DFT results

* CaAuSn intermetallic (No. 44), r2SCAN-optimized geometry with lattice parameters a < b < c: LAK + Boltzmann transport with a constant relaxation time (remark: the same calculation in r2SCAN missed its lab check on Hall coefficients for a constant mean free path; a component's sign depends on the scattering that is assumed; so anisotropic that a polycrystal's value can lie far from the mean) ordinary Hall coefficient R_0 at 295 K in a weak field parallel to a (negative for electron-like carriers) 4.10 ×10⁻¹⁰ m³/C, ordinary Hall coefficient for B ∥ b and ω_cτ ≪ 1 at 295 K (R_H < 0 for electrons) 36.3 ×10⁻¹⁰ m³/C, normal Hall coefficient at 295 K in a weak magnetic field parallel to c (negative for n-type conduction) 2.05 ×10⁻¹⁰ m³/C, ordinary ⟨R_H⟩ (295 K, B → 0, orientation average) 14.2 ×10⁻¹⁰ m³/C
* amorphous In-Ga-Zn oxide (In:Ga:Zn = 2:1:3), O atom (bonded to 3 In and 1 Zn; 3.14 Å from the defect) at an O vacancy holding one H (charge +1; as H on metal; the missing O was bonded to 1 In and 2 Zn; nearest metals Zn at 2.0 Å, Zn at 2.2 Å, In at 2.5 Å, Zn at 3.0 Å and In at 3.1 Å): r2SCAN (remark: not checked against measurements; a learned potential made the glass; without the cell's charged background, about 0.2 eV higher per unit of positive charge; with the core hole its sign may differ) O 1s XPS binding energy shift (initial-state approximation) referenced to the mean of all O sites in the defect-free film 0.14 eV, ΔE_B(O 1s, initial state) with respect to the same site in the defect-free cell 0.25 eV
* amorphous Ga2O3, Ga atom (bonded to 4 O; 2.80 Å from the defect) at interstitial H (charge +1; as a hydroxyl; nearest metals Ga at 2.3 Å, Ga at 2.6 Å, Ga at 2.7 Å, Ga at 2.8 Å and Ga at 2.9 Å): r2SCAN (remark: not checked against measurements; a learned potential made the glass; includes a lasting rearrangement of the glass; without the cell's charged background, about 0.2 eV higher per unit of positive charge; with the core hole its sign may differ) Ga 1s XPS binding energy shift (initial-state approximation) referenced to the mean of all Ga sites in the defect-free film 0.42 eV, ΔE_B(Ga 1s, initial state) with respect to the same site in the defect-free cell 0.18 eV
* solid Al(C7H9O2)3 (C7H9O2 has SMILES CC(=O)C1=C([O-])CCC1), molecular crystal, space group P21/c, 4 formula units per primitive cell: r²SCAN+rVV10//rev-vdW-DF2 (remark: the same calculation in rev-vdW-DF2 missed its lab check on differences between like compounds) static energy of sublimation ΔE_sub, phonons and molecular vibrations excluded 196.0 kJ/mol, subl. enthalpy (298 K, ΔE_static − 2RT approximation) 191.0 kJ/mol
* the asymmetric 33.6° grain boundary (-2 -13 5)/(-3 -3 2) (Σ33) in fcc Al: r2SCAN (remark: not checked against measurements; sensitive to the k-points) γ_GB 0.72 J/m²
* (0001) face of beta-Si₃N₄ bearing 6.0 NH₂ and 6.0 NH species per square nanometre, surface N atom (bonded to 2 H and Si, and to Hf of the adsorbate; donating an H bond to N; level with the adsorbate-free surface's top heavy atom; one of 2 alike) beside the adsorbed product of the step Hf-N-H* + WF6 → Hf-N-WF5* + HF (earlier: HfCl4 binds at N-H and loses Cl as HCl, then NH3 replaces the grafted group's Cl with NH2, releasing HCl (three times)), θ = 0.67 nm⁻²: r²SCAN+rVV10 (remark: the product may have lower forms) smallest bonded N–H distance 1.01 angstrom, distance from N to its farthest bonded H neighbor 1.02 angstrom, interatomic distance between bonded N and Si atoms 1.76 angstrom, r(N_surf–Hf_ads) 2.36 angstrom, H···N distance of the donated hydrogen bond 2.00 angstrom
* gaseous Al(C2H5)2(MeCp): PBE0-D3(BJ) molecular dipole moment 1.14 D, HOMO energy (E_HOMO) -5.85 eV, computed ΔE_HOMO-LUMO 5.56 eV, ZPE 632.8 kJ/mol, standard-state entropy at 298 K 491 J/(mol K)
* clean W(110) vs. a-Si₃N₄, σ(NH₂) = 4.3 nm⁻², σ(NH) = 4.3 nm⁻², initial uptake of MoCl5 after the inhibitor N,N-dimethylaniline (100 Pa; a layer with a one-molecule gap in each cell wherever it stays), 10 Pa precursor partial pressure: transition-state theory on rev-vdW-DF2//r²SCAN+rVV10 (no better than guessing on published processes) (remark: this method missed its lab check on sticking probabilities; first steps on ideal surfaces, not a film's selectivity; one patch of a glass that a learned potential made; the slab has a lower form; this approach missed its lab check on selectivity; uptake on Si3N4 may be too high; uptake on W(110) may be too high) lg of the substrate-to-substrate uptake rate ratio, W(110) divided by Si₃N₄, T = 250 °C 0.0, lg of the substrate-to-substrate uptake rate ratio, W(110) divided by Si₃N₄, T = 400 °C 0.5
* underdense amorphous InGaZnO₄ of density 4.75 g/cm³, In atom (neighbours O at 2.07, 2.07, 2.11 and 2.20 Å; nearest metal Ga at 3.21 Å; 2.62 Å from the defect) at an O vacancy (charge +2; the missing O was bonded to 3 In; nearest metals In at 2.4 Å, In at 2.6 Å, In at 2.9 Å, Zn at 3.1 Å and In at 4.0 Å): HSE06 on r²SCAN geometries (remark: such values missed their lab check, which had only other elements; a learned potential made the glass) ¹¹⁵In NQCC (C_Q) 416 MHz, electric field gradient asymmetry parameter 0.69
* bare Ru(0001) against ZrO₂(1̄11) (monoclinic, hydroxylated, 4.5 bridging OH per nm²), initial uptake of bis(ethylcyclopentadienyl)ruthenium after the inhibitor butylphosphonic acid (100 Pa; a layer with a one-molecule gap in each cell wherever it stays), 10 Pa precursor partial pressure: transition-state theory on optB88-vdW//r²SCAN+rVV10 (no better than guessing on published processes) (remark: r2SCAN+rVV10 missed its lab check on sticking probabilities; first steps on ideal surfaces, not a film's selectivity; the limits are for a further step that takes 1 s or no time; this approach missed its lab check on selectivity; uptake on Ru(0001) is rough; uptake on ZrO2 is rough) minimum log10 ratio of the uptake rate on Ru(0001) to that on ZrO₂ at 150 °C -18.1, upper limit of log10 of the uptake rate on Ru(0001) over that on ZrO₂ at 150 °C 6.7
* aqueous cleavage of the Si-B bond of Si(OH)3-BH3⁻ (a cluster model of boron-doped silicon) by HF2⁻, reactants plus 3 explicit H2O, etchant conc. 1 M, direct non-adduct route: PBE0-D3(BJ)/SMD//B3LYP-D4 (remark: this method missed its lab check; the change with temperature is unreliable; continuum solvation is poor at so high a charge) log10 of the Eyring rate constant per bond (s⁻¹) at 80 °C and 1 M etchant -3.1
* adsorbed NF₃ on clean RuAl(110), molecular adsorption, coverage 1.00 nm⁻²: r²SCAN+rVV10 (remark: at best metastable, as a reacted form is lower in r2SCAN+rVV10) deformation energy of the substrate 0.10 eV, adsorbate preparation energy 0.15 eV, interaction energy (E_int) of the distorted fragments, adsorbate and surface -0.96 eV, non-local van der Waals contribution to the adsorption energy -0.22 eV, change in zero-point energy upon adsorption -0.03 eV, highest harmonic wavenumber of the adsorbate 686 cm⁻¹
* gas-phase dissociative ionization e⁻ + ZnEt(SH) → Zn(SH)⁺ + C2H5 + 2 e⁻: ωB97M-V//ωB97X-D3(BJ) (remark: not checked against measurements) thermochemical threshold E_th(0 K) 10.99 eV
* an extra Na atom in hydrogenated amorphous carbon (a-C:H) with 36% H, charge +1, Fermi level at mid-gap, mean over cells' lowest sites: r²SCAN+rVV10 on r²SCAN geometries (remark: not checked against measurements; the glass is a bond-switching model) heat of solution relative to bulk Na -0.03 eV, solution energy (atomic Na reference) -1.16 eV
* diamond cubic Si, selenium substitutional complexed with an oxygen interstitial, net magnetization 0 μB (q = +2), 1 μB (q = +1): HSE06 (remark: such barriers missed their lab check, and real ones can be far lower) E_b (Marcus), electron capture, q = +2 1.43 eV, classical hole trapping barrier from configuration-coordinate potential energy curves, defect charge +1 before capture 1.87 eV, hole capture barrier from Marcus theory (initial charge state +1) 1.71 eV
* C₂H₅(ads) → CH₃(ads) + CH₂(ads) on Ir(211): harmonic transition-state theory on RPBE//rev-vdW-DF2 base-10 logarithm of the forward reaction rate constant in s⁻¹ at 200 °C 2.1, base-10 logarithm of the forward reaction rate constant in s⁻¹ at 300 °C 4.0, base-10 logarithm of the forward reaction rate constant in s⁻¹ at 400 °C 5.4, log10 of the reverse rate constant in s⁻¹ at 300 °C, per site at unit coverages -0.4